Simulation summary

Calculations on a slab model of the orthorhombic Pca21 HfO2 (011) surface (free-standing, 8 cation layers) (polar axis [001], positive face: F⁻ added, negative face: O → F, 2 each per 37 Å²) with r²SCAN+rVV10 (remark: not checked against measurements; it may have no barrier to the lower form; only metastable; the k-mesh can miss a band edge) yield an IE (positive polar face) of 6.26 eV, an ionisation energy I of the surface with negative bound charge of 5.90 eV, an electron affinity (positive polarization face) of 2.01 eV, an electron affinity (negative polarization face) of 1.65 eV and a calculated electronic band gap (counting any surface states) of 4.25 eV.